## KBaVF6 (space group P3m1)
r²SCAN+U results
effective density of states in the valence band at 300 K: 1.4e+21 cm⁻³
splitting between the top valence band and the next same-spin band: 0.02 eV

## KBeMnS3 (space group #63)
HSE06 hybrid DFT results
calculated minimum direct band gap: 1.23 eV